Simulation summary

crystal & symmetry & case & theory & remark & result \\
\hline
PbSi$_4$C$_5$ & R3m, no. 160 & - & PBEsol+D3 & - & average volume per atom 11.8 Å³/atom \\
ordered Ge$_{1.5}$Si$_{1.5}$N$_4$ & Imm2, no. 44 & - & HSE06@PBE & - & calculated energy band gap 3.52 eV \\
GeSb$_2$Te$_4$ (GST124) & - & 2D form & DFT-PBEsol & doubtful & ionisation energy 5.11 eV \\
Ba2SrPbO & P4/mmm & +3.6% biaxial strain in the (001) plane, other dimensions held & PET-MAD-S 1.6 (machine-learned potential) & - & strain-induced change in total energy 21.92 meV per atom; average of the two in-plane principal stresses (tension taken as positive) 2.877 GPa \\